DFT results

- (101) face of α-cristobalite (SiO2) bearing 4.9 single silanols (≡Si–OH) per square nanometre, reaction O-TiBr3* + H2O → O-TiBr2(OH)* + HBr (co-reactant's ligand exchange; following O-H* + TiBr4 → O-TiBr3* + HBr; the grafted Ti is bonded to one O of the surface), simulation cell of area 1.63 nm²: HSE06-D3(BJ)//r²SCAN+rVV10 E_LUMO − E_vac of the slab after reaction, with any gaseous byproduct removed -3.55 eV
- (001)-oriented silicon with a chemisorbed hydrogen adlayer (2×1 reconstruction), reaction Ga(CH3)3(g) + H* → Ga(CH3)2* + CH4(g) (exchange with a surface group; the two bonds swap partners) at a surface Ge atom next to Si, simulation cell of area 2.36 nm²: HSE06-D3(BJ)//r²SCAN+rVV10 (remark: its k-points omit Γ, so the gap may be too wide) E_LUMO − E_vac of the slab after reaction, with any gaseous byproduct removed -3.03 eV